Formula & Space group & Case & Theory & Result \\
\hline
Al$_{5}$InWO$_{12}$ & P1, triclinic & - & PBE & longest Al bond length in the first coordination shell 2.139 Å \\
Ti2GaAl & Cmmm & +1.5% uniaxial strain along [010] & PBE & longest Al bond length in the first coordination shell 2.850 Å; mean transverse normal strain -0.475 % \\
Ga$_{2}$AlAs$_{3}$ & Imm2, orthorhombic & +0.75% biaxial strain in the (001) plane & r²SCAN & longest Al bond length in the first coordination shell 2.464 Å; relative change in the (001) interplanar spacing -0.670 % \\
RhCuAl$_{4}$ & Cmmm, orthorhombic & at 10 GPa & r²SCAN & longest Al bond length in the first coordination shell 2.916 Å; ΔV/V$_{0}$ -7.012 % \\